Calculated properties

formula, symmetry, case, theory, remark, result
Hg₂CdS₃, Cmc2₁, -, r²SCAN+rVV10, -, mean phonon frequency (Hg) 56 cm-1; mean phonon frequency (Cd) 98 cm-1; mean phonon frequency (S) 243 cm-1
scheelite-type KTcO4, I41/a, -, r²SCAN, -, highest phonon frequency 970 cm-1; highest longitudinal phonon frequency at gamma 970 cm-1; mean phonon frequency 356 cm-1; Debye temperature of the mean phonon frequency 683 K; widest phonon gap 523 cm-1; zero point energy 66.2 meV/atom
Bi4O4Se3, Amm2, holes, r²SCAN + SOC, "The undoped crystal's own electrons and holes change the coefficient by 10 μV/K or more up to 10¹⁹ per cm³ at 600 K and up to 10¹⁹ at 900 K, and the second set's often at heavier doping and lower temperature too. Those values hang on the gap, and on giving electrons and holes the same relaxation time. r2SCAN usually makes a gap too narrow. HSE06 gives these bands a gap of 0.71 eV", Seebeck coefficient at 300 K (doping 1e+18 per cm³) 509 μV/K; Seebeck coefficient at 300 K (doping 1e+19 per cm³) 312 μV/K; Seebeck coefficient at 300 K (doping 1e+20 per cm³) 125 μV/K; Seebeck coefficient at 300 K (doping 1e+21 per cm³) 12 μV/K
orthorhombic bismuth tantalate, -, "O 1s photoelectron line, reference: IrO2, in space group 136", r²SCAN, -, binding energy from the valence band top 528.02 eV; binding energy shift -1.98 eV; initial state part of the shift -3.20 eV; screening part of the shift 1.22 eV
HfZrO₄ (HZO), I4₁md, -, r²SCAN, -, mean phonon frequency (Hf) 153 cm-1; mean phonon frequency (Zr) 218 cm-1; mean phonon frequency (O) 433 cm-1
Al₂WO₆, P4₂/mnm, "W 4f photoelectron line, reference: tungsten, in space group 229", r²SCAN, -, binding energy from the valence band top 33.92 eV; binding energy shift 2.52 eV; initial state part of the shift 1.08 eV; screening part of the shift 1.44 eV
Sc₂SiS, Cmcm, -, r²SCAN, -, phonon energy below which half of the resistivity at 77 K lies 20 meV
MgTa₂N₄, Cmcm, -, r²SCAN, -, mean longitudinal polar phonon 71 meV
Sr₂V₃O₉, Cc, -, r²SCAN+U and HSE06, -, strongest infrared line 771 cm-1; strongest infrared line's intensity 2452 km/mol; total infrared intensity 13047 km/mol; highest polar longitudinal frequency 978 cm-1
La3PbC, Pm-3m, -, r²SCAN, -, superconducting temperature at other mu star (0.10) 4.8 K; superconducting temperature at other mu star (0.16) 2.6 K
Mg₂InPN₄, Pmn2₁, -, r²SCAN, -, nearest neighbours (P–N) 1.65 Å; nearest neighbours (Mg–N) 2.04 Å; nearest neighbours (In–N) 2.13 Å
K₂Nd₂IrO₇, R-3c, -, r²SCAN and HSE06, -, electronic permittivity 4.49; ionic permittivity 10.3; refractive index 2.12; birefringence 0.143; reflectance below the gap 0.129; electronic polarisability 22.7 Å³ per formula unit
ZnGa₂SiAs₄, I-42m, -, r²SCAN, -, strongest Raman line 258 cm-1; strongest Raman line percent of area 26; strongest Raman line efficiency 1100 ×10⁻⁹ per cm per sr; total Raman efficiency 4300 ×10⁻⁹ per cm per sr; mean electronic permittivity 11.27
rock-salt strontium polonide, -, -, HSE06, -, electronic permittivity 6.14; refractive index 2.48; birefringence 0.000; reflectance below the gap 0.180; electronic polarisability 11.9 Å³ per formula unit
MgMnSe₂, P-4m2, -, r²SCAN+rVV10, -, vibrational free energy (50 K) 31 meV/atom; vibrational free energy (100 K) 27 meV/atom; vibrational free energy (200 K) 6 meV/atom; vibrational free energy (298 K) -25 meV/atom; vibrational free energy (600 K) -163 meV/atom; vibrational free energy (1000 K) -405 meV/atom
La2CrSbO7, Imma, -, r²SCAN+U, -, mean on site force constant (La) 220 N/m; mean on site force constant (Cr) 267 N/m; mean on site force constant (Sb) 542 N/m; mean on site force constant (O) 187 N/m
Cd₄SeS₃, R3m, hole transport, r²SCAN + SOC, -, Seebeck coefficient at 600 K (doping 1e+18 per cm³) 547 μV/K; Seebeck coefficient at 600 K (doping 1e+19 per cm³) 351 μV/K; Seebeck coefficient at 600 K (doping 1e+20 per cm³) 173 μV/K; Seebeck coefficient at 600 K (doping 1e+21 per cm³) 72 μV/K
antiperovskite Ni₃CdN, -, -, r²SCAN, -, highest phonon energy 72 meV
Zn4P6N12S, I-43m, -, r²SCAN, signs depend on the cell's orientation, ions' part of the Pockels coefficient (r41) -0.13 pm/V
Sm3GaO6, Cmc21, -, r²SCAN, -, "rms displacement at 298 K (O, a) 0.082 Å; rms displacement at 298 K (O, b) 0.079 Å; rms displacement at 298 K (O, c) 0.076 Å"
Ca(O₂)₂ (calcium superoxide), P2/m, -, r²SCAN+rVV10, -, mean on site force constant (Ca) 137 N/m; mean on site force constant (O) 287 N/m
ZnBe2Se3, Cc, at 300 K, r²SCAN, -, cubic forces at classical thermal displacements percent of harmonic 17; four phonon percent of heat carrying phonons scattering 6; tunnelling percent of conductivity 1
SnGeMoO6, P42nm, -, r²SCAN, without LO-TO splitting, top optical phonon 779 cm-1
Pr₄NS₃Cl₃, P6₃mc, -, r²SCAN, signs depend on the cell's orientation, piezoelectric stress coefficient (e15) 0.10 C/m²; piezoelectric stress coefficient (e31) 0.08 C/m²; piezoelectric stress coefficient (e33) -0.10 C/m²